First-principles data

[r2SCAN] amorphous In-Ga-Zn-O (In:Ga:Zn = 4:2:3), O atom (neighbours Ga at 1.82 Å (which has 2 O), Zn at 1.97 Å (4 O), In at 2.10 Å (5 O); 2.95 Å from the defect) at an O vacancy holding one H (charge 0; as H on metal; the missing O was bonded to 1 In, 1 Ga and 1 Zn; nearest metals Ga at 2.1 Å, Zn at 2.2 Å, In at 2.5 Å, Zn at 3.0 Å and Zn at 3.5 Å) (remark: a learned potential made the glass; it may ionize in a larger cell; this form is never the stable one in HSE06): atomic s spin population ρ_s in the PAW sphere = 0.007 electrons, p spin population ρ_p inside the atom's PAW sphere = 0.067 electrons
[HSE06 ΔSCF on r²SCAN+rVV10 geometries] hydroxylated α-Al2O3(0001) (15.3 bridging OH/nm²), C atom (bonded to 3 H and C; one of 5 alike) of intact adsorbed Nb(OEt)5, surface coverage 0.73 nm⁻² (remark: its lab check passed, but had no case like this): E_B(C 1s) (adsorbate-free surface E_vac = 0, calibrated to one experimental line) = 289.31 eV
[r²SCAN + Landauer transport] the Σ21 (111) twist grain boundary in fcc Ag (remark: this method missed its lab check): areal resistance = 0.0889 fΩ m², electron reflection coefficient R (mean) = 7.15 %, G/A (Landauer) = 0.8043 ×10¹⁵ S/m²
[rev-vdW-DF2//r²SCAN+rVV10] bare HfO2(-111) in the monoclinic phase, reaction Si2H6 → SiH3* + SiH3* (dissociative adsorption), simulation box cross-sectional area: 1.31 nm2 (remark: r2SCAN+rVV10 missed its lab check on barriers; a barrierless path may exist; a higher saddle may lie on the way): E(TS) − E(adsorbed reactants) = 0.47 eV, TS energy relative to isolated reactants = -0.37 eV, reverse activation barrier E_a,r = 0.88 eV, overall kinetic barrier (largest E_later − E_earlier over all pairs of states) = 0.47 eV